At the HSE06 level, a single H2O inserted as an intact molecule or an OH pair into an a-InGaZnO4 model cooled at 270 K/ps (at a site beside a void where it rests at charge 0 as two hydroxyls, with O bonded to Zn at 2.12 Å, In at 2.20 Å, In at 2.26 Å, and O bonded to Zn at 1.92 Å, In at 2.10 Å, Fermi level at the conduction band minimum, against water vapour) (remark: a learned potential made the glass; not checked against measurements, and a related check on crystals missed; without dispersion; one site in one model) shows a formation energy (charge 0) of -1.69 eV.
According to HSE06-D3(BJ)//r2SCAN+rVV10 with a ωB97M-V cluster correction, the etch step (*O)Si(OH)3 + H2O(g) + NH3(g) → *OH + NH3(g) + Si(OH)4(g) (H2O breaking the last Si-O back bond, with NH3 as the proton's relay; once the site has reacted with 1 H2O) on SiO2(0001) (α-quartz, 9.7 geminal SiOH/nm²) (periodic slab with a lateral area of 1.44 nm²) (remark: r2SCAN+rVV10 missed its lab check on barriers; other bonds change too) has a reverse barrier (from the adsorbed products) of 0.37 eV and an overall barrier (largest rise from any state to a later one, desorption included) of 1.99 eV.